thermal ALD of Mo on Mo(110) from MoCl4, then AlH3(N(CH3)3), doses: 10 Pa for 2 s then 100 Pa for 10 s, with 5 s purges by a mean-field microkinetic model on rev-vdW-DF2 (worse than guessing on published processes) (remark: this model missed its lab check; saturation is unsure, as dense layers rebuild the surface; by-products leave only because the model's crowding weakens their binding; the cycles deposit an excess of the co-reactant's metal, off the film's composition, with solid C favoured; the co-reactant alone keeps depositing its own metal) => net per-cycle Mo growth at 300 °C 23 atoms/nm², net per-cycle Mo growth at 400 °C 23 atoms/nm²